Simulation summary

* V_O near the interface of amorphous HfO$_2$ deposited on monolayer WSe$_2$, 4.6 Å into the amorphous HfO2 from interface 1, at a site bonded to 4 Hf: HSE06+D3(BJ) (remark: one site in one model; shallow levels aren't counted; a lower structure may be missing) stable charge state with the Fermi level at the VBM of monolayer WSe$_2$ 2 e, charge state with the lowest formation energy for E$_F$ at the CBM of ML WSe$_2$ 0.00 e